Q: What does DFT-LDA give for Mg4GeS2O3 in Cm, monoclinic?
A: The calculated direct gap Eg,dir is 2.138 eV.

Task: estimate the HSE result for Cu3Au-type Ir3Nb (+3% uniaxial strain along [110], other dimensions held).
Answer: lowest Γ-point phonon frequency excluding acoustic modes (imaginary reported as negative) 111.8 1/cm

Task: estimate the MS1 result for Co2SbAsS2 in P21, monoclinic.
Answer: CBM effective mass 2.37 m0

Q: What does DFT-LDA give for CaF2 in Pnnm, orthorhombic?
A: The total energy relative to the CaF₂-type structure is 105.3 meV per atom.

Task: estimate the HLE17 result for AuCoBa2N in P4/mmm, tetragonal.
Answer: density of states N(E) averaged over approximately EF ± 0.2 eV 0.504 states/eV per atom

Q: What does r²SCAN give for NiPbO3 in R-3?
A: The lowest Γ-point phonon frequency excluding acoustic modes (imaginary reported as negative) is 86.44 1/cm.

Task: estimate the OFR2 result for ordered Sn0.5Ge0.2Si0.3 in Imm2, orthorhombic (-2.4% biaxial strain in the (100) plane, other dimensions held).
Answer: calculated bandgap energy 0.0 eV

Q: What does r²SCAN give for AuPdRuV in Pmmm, orthorhombic (remark: doubtful)?
A: The density of states N(E) averaged over approximately EF ± 0.2 eV is 0.787 states/eV per atom, the mean Fermi velocity ⟨vF⟩ is 3.121 10⁵ m/s, the spin polarization near the Fermi level is 72.76 % and the maximum local spin moment is 1.758 Bohr magnetons.

Task: estimate the GGA-PBEsol result for GaCe3O in Pm-3m, cubic.
Answer: mean atomic volume 21 A^3/atom

Q: What does mBJ give for Be4TeO3 in Amm2, orthorhombic?
A: The optical absorption threshold at 10 per micron is 4.608 eV, the optical reflectance for 589 nm light is 15.22 %, the RI at 589 nm is 2.255, the k (589 nm) is 0.210, the RI at 193 nm is 2.443 and the k (193 nm) is 1.060.

Task: estimate the r²SCAN result for BiSnCu in F-43m, cubic (at 4.5 GPa).
Answer: lattice parameter a 6.500 angstrom, crystal density 9.461 g/cm^3, mean nearest-neighbour distance 2.815 angstrom, shortest bond length from Cu to its first coordination sphere 2.815 angstrom, first-shell Cu bond distance (max.) 2.815 angstrom and volume change -5.613 %

Task: estimate the DFT-LDA result for ScAsS3 in R3c, rhombohedral.
Answer: calculated bandgap energy 1.3 eV

Task: estimate the vdW-DF-cx result for Rb4SSe in P4/mmm (+1% biaxial strain in the (001) plane).
Answer: lowest Γ-point phonon frequency excluding acoustic modes (imaginary reported as negative) 48.38 1/cm

Q: What does PET-MAD-S 1.6+D3(BJ) (machine-learned potential) give for MgSe in R3m, rhombohedral?
A: The mean atomic volume is 26 A^3/atom.

Task: estimate the PET-MAD-S 1.6 (machine-learned potential) result for ZnGa2In in R-3m, rhombohedral.
Answer: mean atomic volume 20 A^3/atom

Task: estimate the PET-OMat-S+D3(BJ) (machine-learned potential) result for Ga3B2As4Sb in R3m, rhombohedral.
Answer: heat of formation 0.0 eV per atom